SrTiO3–BaZrO3 perovskite superlattice with (001) orientation, 2 and 2 cation planes in turn, stress-free, space group Pc; PBEsol (remark: not checked against measurements); lowest zone-centre optical mode frequency (40-atom cell, LO–TO splitting neglected): 56 cm-1; frequency of the hardest optical Γ mode in the 40-atom cell with no LO-TO correction: 817 cm-1
gas-phase dissociation Hf(NMe2)4⁻ → Hf(NMe2)3 + NMe2⁻; ωB97M-V//ωB97X-D3(BJ) (remark: not checked against measurements; the ion is at best metastable); dissociation energy (T = 0 K): 2.97 eV
C2 adsorbed on Co/Si-terminated CoSi2(110); r2SCAN+rVV10//rev-vdW-DF2 (remark: the same calculation in rev-vdW-DF2 missed its lab check); formation energy relative to CH4(g) and H2(g): 3.99 eV
polar o-ZrO2 with 6.25% of the cations replaced by La, placed by filling adjacent cation planes normal to its b axis in turn, and 1.56% of the O sites vacant for compensation, stress-free, Zr30La2O63 cell, uniform polarization reversal with the polar and spacer layers swapping roles; HSE06 on r2SCAN+rVV10 geometries (remark: not checked against measurements); ferroelectric switching barrier: 42.3 meV per formula unit
the gas-phase dissociative ionization e⁻ + ZnCl(OtBu) → ZnCl + OtBu⁺ (rearranged) + 2 e⁻; r2SCAN-D4//ωB97X-D3(BJ) (remark: not checked against measurements); thermochemical threshold E_th(0 K): 9.41 eV
added La atom in a-SiOCN (11% H), charge 0, mean over cells' lowest sites; r2SCAN (remark: not checked against measurements; the glass is a bond-switching model; charge or spin leaves the guest in some cells); solution energy with bulk lanthanum as the reference state: -1.56 eV; insertion energy relative to an isolated La atom: -5.49 eV
Sm-doped, O-deficient tetragonal Hf0.5Zr0.5O2 (P42/nmc) with Sm on 18.8% of cation sites and compensating vacancies on 4.69% of O sites, stress-free, one quasi-random Hf13Zr13Sm6O61 cell; r2SCAN+rVV10 (remark: the tetragonal cell is distorted, and is tetragonal only on average; nearer to cubic than to tetragonal); average Z*_Born(Sm): 4.08 e; average Z*_Born(Hf): 5.25 e; average Z*_Born(Zr): 5.36 e; average Z*_Born(O): -2.66 e
gaseous SiHF2Cl, name: chlorodifluorosilane; ωB97M-V//ωB97X-D3(BJ) (remark: not checked against measurements; the ion is at best metastable); vertical photodetachment energy of the anion: 2.31 eV
rutile tin(IV) oxide, Ga_Sn defect, charge +1, spin 1, about C2v symmetry, nucleus: Sn with 6 O at 2.02 to 2.19 Å, 2.19 Å from the atom with the most spin, mean of 2 alike; HSE06; spin-up minus spin-down electron count in the atom's Voronoi cell: -0.006 electrons; atomic s spin population ρ_s (PAW sphere): -0.003 electrons; p-orbital spin population in the atom's PAW sphere: -0.006 electrons; d-projected spin magnetization within the atom's PAW sphere: -0.003 electrons; f component of the site's PAW-sphere spin magnetisation: 0.001 electrons
Ge-Ge bond oxidation by ClO⁻ in water (Ge cluster model GeH2(GeH3)-GeH3), 3 further explicit waters, etchant at 1 mol/L, one-step oxidation; B3LYP-D4/C-PCM (remark: this method missed its lab check; ωB97M-V's barriers for Ge and SiGe are far above those from measured etch rates); rise in G at 25 °C evaluated between the same two points as the ωB97M-V barrier: 109.3 kJ/mol
the aqueous half-reaction [MoO3Cl]⁻ + 2 H2O + H⁺ + e⁻ ⇌ [MoOCl(OH)3(H2O)]⁻; ωB97M-V/SMD//B3LYP-D4 with no outer waters (remark: this method missed its lab check; the method's mean absolute error on like measurements is 0.49 V); E° vs SHE: 0.05 V
non-crystalline Al3O3N, reaction Al-O + H2O → Al-OH + H-O of one molecule with one Al-O bond, at one 1.79 Å bond picked as typical, with the attacked Al bonded to 2 O and 2 N, and the leaving O to 3 Al at angles of 89° and 131° to the bond; PBE0-D3(BJ) on r2SCAN+rVV10 geometries (remark: not checked against measurements; a learned potential made the glass; other bonds change too; the search is unsure in glasses with a metal); energy of the unreacted molecule adjacent to the bond vs. the isolated molecule and guest-free glass: 1.12 eV
fluorine incorporated in place of oxygen in an amorphous oxide of In, Ga and Zn in the atomic ratio 1:4:1, charge -1, as a fluoride ion, with two electrons trapped near it, with F bonded to In at 2.12 Å, Zn at 2.27 Å; r2SCAN (remark: a learned potential made the glass); highest harmonic vibrational frequency of the defect atoms (host fixed): 354 cm-1; Bader charge q_Bader of that F: -0.81 e
the gas-phase dissociative ionization e⁻ + ZnEtPh → ZnEt⁺ + Ph + 2 e⁻; B2GP-PLYP-D3(BJ)//ωB97X-D3(BJ) (remark: not checked against measurements); thermochemical threshold E_th(0 K): 10.45 eV
splitting of surface-bound Mo(OH)Cl4 into surface-bound MoOCl4 and one hydrogen adatom on the (001) face of beta-Mo2N terminated by molybdenum and nitrogen; harmonic transition-state theory on rev-vdW-DF2 (remark: this method missed its lab check on barriers); decadic logarithm of the forward rate coefficient in s⁻¹ at 200 °C: 3.1; decadic logarithm of the forward rate coefficient in s⁻¹ at 300 °C: 4.8; decadic logarithm of the forward rate coefficient in s⁻¹ at 400 °C: 6.1; log10 k_b (s⁻¹ per site, unit coverages) at 300 °C: -0.6
star-C4 adsorbed on Al-terminated Al3Ta(110), star-C4: three bare carbon atoms around a fourth; RPBE//rev-vdW-DF2 (remark: the same calculation in rev-vdW-DF2 missed its lab check); formation energy relative to CH4(g) and H2(g): 8.69 eV
180° domain wall on the (010) plane of Pca2_1 ZrO2, with the tetragonal pattern kept and the polar layers shifted by half a cell, strained across the polar axis by -3% along a and 0% along b; r2SCAN+rVV10; mean bond distance around Zr atoms in the domain interior: 2.146 Å; average zirconium bond length at the domain wall: 2.217 Å; mean bond length about Zr atoms at the energy maximum along the wall-migration path: 2.216 Å
adsorbed CO on Rh(111) with preadsorbed N at 6.0 atoms/nm², 1.01 nm² cell; r2SCAN+rVV10//rev-vdW-DF2 (remark: the same calculation in rev-vdW-DF2 missed its lab check on clean surfaces; the layer has a lower arrangement that the search missed; the slab's lower magnetic state isn't used); ΔE_ads (negative for stable adsorption): -2.04 eV; change in E_ads with respect to the pristine surface (positive = less strongly bound): 0.26 eV
OH-terminated amorphous InGaZnO4 (6.9 OH nm⁻²), O atom (in Cl4HOSi2; bonded to H and Si; donating an H bond to O) of the adsorbed product of the step O-Si(SiCl3)Cl2* + H2O → O-Si(SiCl3)Cl(OH)* + HCl (earlier: Si2Cl6 binds at O-H and loses Cl as HCl; SiCl3 = trichlorosilyl), coverage 0.86 per nm²; HSE06 ΔSCF on r2SCAN+rVV10 geometries (remark: not checked against measurements; one small patch, and a learned potential made the glass; the surface is metastable, as it has a lower form; the product may have lower forms); O 1s CLS relative to O coordinated to 2 H in an isolated H2O molecule: -3.09 eV
free-standing (011) slab of polar orthorhombic (Pca21) HfO2 with 6 cation layers, polar axis c, with 1 × (OH⁻ added on the positive face and H⁺ added on the negative face) per 37 Å² cell; r2SCAN on r2SCAN+rVV10 geometries (remark: not checked against measurements; sensitive to the arrangement of H); vacuum level difference between the polar faces (positive minus negative): 1.19 eV
Al-doped, O-deficient tetragonal Hf0.5Zr0.5O2 (P42/nmc) with Al on 6.25% of cation sites and compensating vacancies on 1.56% of O sites, clamped to the polar phase's (111) plane at +3% biaxial strain, in its own lowest orientation, one quasi-random Hf15Zr15Al2O63 cell; r2SCAN+rVV10 (remark: this method missed its lab check; the tetragonal cell is distorted, and is tetragonal only on average); energy with respect to the monoclinic-phase film: 12.6 meV per formula unit
pristine MgO(100), Si atom (bonded to 3 H and N, and to O of the surface) of intact adsorbed SiH3(NiPr2), coverage 0.71 per nm²; r2SCAN ΔSCF on r2SCAN+rVV10 geometries (remark: its lab check passed, but had no case like this); Si 2p3/2 XPS binding energy referred to the vacuum level of the surface before adsorption and calibrated to a single measured peak: 105.11 eV
amorphous ternary oxide containing indium and gallium in a mole ratio of 3 to 1, O atom (neighbours Ga at 1.88 Å (which has 4 O), Ga at 1.88 Å (3 O), In at 2.13 Å (6 O); 2.85 Å from the defect) at an O vacancy (charge +1; the missing O was bonded to 2 In and 1 Ga; nearest metals Ga at 1.8 Å, In at 2.1 Å, In at 2.7 Å, In at 2.9 Å and In at 3.7 Å); LAK on r2SCAN geometries (remark: a learned potential made the glass; this form is never the stable one in HSE06); s contribution to the local spin moment in the PAW sphere: 0.007 electrons; p-orbital spin population in the atom's PAW sphere: 0.066 electrons
non-crystalline ZrSiO4, reaction Si-O + H2O → Si-OH + H-O of one molecule with one Si-O bond, at one 1.64 Å bond picked for a low transition state, with the attacked Si bonded to 4 O, and the leaving O to 1 Si and 2 Zr at angles of 100° and 137° to the bond; transition-state theory on r2SCAN+rVV10 (remark: not checked against measurements; a learned potential made the glass; other bonds change too; the highest of 2 saddles; includes the molecule's move from another atom, where it may react more easily; the attacked bond doesn't fully break; no tunnelling or back reaction); log10(A/s⁻¹) at 25 °C (ZPE term included in A): 14.6; log10(A/s⁻¹) at 400 °C (ZPE term included in A): 13.6; log10(A/s⁻¹) at 900 °C (ZPE term included in A): 13.3